AlAs in F-43m, Mg migration by the interstitial mechanism, zinc-blende, charge +2
functional: DFT (r2SCAN)
barrier to long-range migration in three dimensions: 1.07 eV

zinc-blende ZnTe, Fe hopping between interstitial positions, neutral charge state, unpaired electrons: 2
functional: hybrid DFT (HSE06)
remark: The search reached its limit of time before it had tried every likely hop, so a lower path is likelier than usual; By HSE06's final energies the form with 4 unpaired electrons is 0.06 eV lower, but its own barrier failed a test
barrier to long-range migration in three dimensions: 0.72 eV

ordered crystalline InGaZnO4, K hopping between interstitial positions, 1+ charge state
functional: RPA+ on r2SCAN's orbitals
remark: r2SCAN's barrier changed by -0.36 eV from the smaller supercell to the larger, so it may not be converged in the cell's size; In r2SCAN a form with the displaced host atom further from the guest, or the host further rearranged, lies up to 0.2 eV below the lowest compact form; this method missed its lab check
migration energy barrier in the [0 1 0] direction: 0.98 eV

La2O3, C migration by the interstitial mechanism, hexagonal, charge -2
functional: RPA+ on HSE06's orbitals
remark: this method missed its lab check
barrier height for (0 0 1) in-plane migration: 1.67 eV

delafossite AgInO2 in R-3m, Ag vacancy diffusion, ion charge: 1, path: the easiest
functional: HSE06 on a learned potential's paths
diffusion energy barrier: 0.52 eV

diamond-cubic Ge, Sn hopping between interstitial positions, neutral charge state
functional: DFT (r2SCAN)
remark: The lowest form's or the saddle's largest moves, in the smaller cell and then in HSE06, add up to over 0.8 Å, so HSE06's value is less sure
barrier to long-range migration in three dimensions: 1.02 eV

InP, N migration by the interstitial mechanism, zinc-blende, charge 0, unpaired electrons: 1
functional: hybrid DFT (HSE06)
remark: In r2SCAN, at the highest saddle, a mostly filled level lies 0.20 eV above the host's conduction edge, so with that method's gap the defect may not hold this charge there
E_mig for diffusion in three dimensions: 1.44 eV

wurtzite BeO, vacancy-mediated Na diffusion on the Be sublattice, 3- charge state
functional: hybrid DFT (HSE06)
remark: The guest and the vacancy have formal charges of one sign, so they may repel, and be kept together only by the definition
migration energy for two-dimensional diffusion in the (0 0 1) plane: 1.89 eV

bixbyite Y2O3, Ga hopping between interstitial positions, 3+ charge state
functional: hybrid DFT (HSE06)
barrier to long-range migration in three dimensions: 1.50 eV

corundum Al2O3, F hopping between interstitial positions, 1+ charge state
functional: hybrid DFT (HSE06)
remark: At the highest saddle the closed shell isn't the lowest electronic state; this method missed its lab check
barrier height for (0 0 1) in-plane migration: 2.73 eV

AlN in P63mc, P migration by the interstitial mechanism, wurtzite, charge -1
functional: hybrid DFT (HSE06)
barrier to long-range migration in three dimensions: 1.44 eV

BN, Ag migration by the interstitial mechanism, zinc-blende, charge 0, unpaired electrons: 1
functional: DFT (r2SCAN)
remark: this method missed its lab check
E_mig for diffusion in three dimensions: 2.86 eV